compound & space group & case & theory & remark & magnetization M [μB per atom] & experiment \\
\hline
SmMn2Ga2 & I4/mmm, #139 & - & HISS & not the ground state & 2.57 & - \\
Fe3Ir & P4/mmm & - & r2SCAN & - & 2.42 & - \\
MnFeHfGe2 & I-4m2, #119 & - & LDA & - & 0.63 & - \\
BiFeO3 & P4mm & -1.2% uniaxial strain along [110] & r2SCAN+rVV10 & - & 0.00 & BiFeO3 (perovskite): saturation moment per atom 0.01 μB (in a saturating field, 5 K, weak ferromagnetism of canted antiferromagnet, epitaxial film, SQUID magnetometry) \\
Cs2NaMnH6 & P-3m1, #164 & +3% (0001) biaxial strain, out-of-plane dimension fixed & B1WC & - & 0.20 & - \\
Na3Mn2BiO6 & C2/m, #12 & under 5 GPa & PBEsol & - & 0.00 & - \\
Hf5CrCo4 & P4/mmm, #123 & - & r2SCAN & - & 0.52 & - \\
La2CuN3 & Immm, #71 & - & PBEsol & - & 0.00 & - \\
FeBi3O7 & C2221 & - & r2SCAN & not the ground state & 0.29 & - \\
Co5PdGe3 & Amm2, #38 & - & SCAN+rVV10 & - & 0.60 & - \\
Y2CoPd3 & R-3m, #166 & - & TASK & - & 0.19 & - \\
CuHf & Pm-3m, #221 & - & r2SCAN & - & 0.00 & - \\
UPt & Cmcm & +3.6% biaxial strain in the (001) plane, other dimensions held & LDA & doubtful: a label or description may not fit the structure that was computed & 0.49 & unstrained UPt (CrB type, Cmcm): saturation moment per atom 0.113 μB \\
Fe7Ni & Pmmm, #47 & -2.25% (001) biaxial strain, out-of-plane dimension fixed & optPBE-vdW & - & 2.13 & - \\
Gd2Cu2In & P4/mbm & - & r2SCAN & - & 3.06 & - \\
Co2PtPd & Pmmm & - & WC & - & 1.10 & - \\